amorphous InGaZnO4 (cooled at 3 K/ps), O atom (bonded to 2 In and 1 Ga at 1.91 to 2.18 Å), defect-free, quenched sample 7 by r²SCAN (remark: such values missed their lab check; a learned potential made the glass; the sign means little, as η is near 1) -> ¹⁷O quadrupolar coupling constant C_Q -3.91 MHz, electric field gradient asymmetry parameter 0.94